Simulation summary

Calculations on MoPdGe (space group P4/nmm, tetragonal) (at the lattice parameters of IrPdGe) with DFT-PBE yield a nearest-neighbor distance averaged over all atoms of 2.547 angstrom and an average nearest-neighbor distance at the 12-coordinate Mo site of 2.751 angstrom.

With PBE+D3(BJ), we obtain for Mg2GeSiN4 (space group P2_1, monoclinic) a computed energy band gap of 3.47 eV.

Calculations on SnSiO4 (space group C2, monoclinic) ((010) plane strained biaxially by +1.2%) with MACE-MPA-0+D3(BJ) (machine-learned potential) yield an E(ε) − E(0) of 1.149 meV atom⁻¹ and an average in-plane stress (tensile positive) of 0.876 GPa.

Experiment gives Sr2MnO4 (I4/mmm) an ordered moment of 2.42 μB (K2NiF4 type, for Mn, along c, neutron diffraction). With HSEsol, we obtain for Ruddlesden-Popper Sr2MnO4 a maximum site-projected spin moment of 2.928 Bohr magnetons.

Calculations on TiTaS4 (space group P-3m1) with rev-vdW-DF2 yield a compression modulus of 47 GPa.

With PBE+D4, we obtain for Li2Zn2PAs (space group R3m, rhombohedral) ((0001) plane strained biaxially by +3.6%) a computed direct band gap of 0.628 eV.

With DFT-r2SCAN, we obtain for Mg3ZnO4 (space group Cmmm, orthorhombic) (remark: doubtful: it includes the strain energy of another functional's geometry) an energy relative to the C2/m phase of 0.74 meV atom⁻¹.

Calculations on CrCoCuPb (space group F-43m, cubic) with MACE-MPA-0 (machine-learned potential) yield a lowest ω_opt(Γ) (< 0 if imaginary) of 113.6 1/cm.